DFT results

crystal & symmetry & functional & remark & me* [m0] \\
\hline
NaLaZr2O6 & P4/mmm & PBEsol+U & doubtful & 0.57 \\
anatase hafnium oxide & - & PBEsol & - & 0.58 \\
InAl2BN4 & Cm & r2SCAN+rVV10 & - & 0.33 \\
ordered MoSe0.25Te1.75 & Pm & SCAN & doubtful & 0.51 \\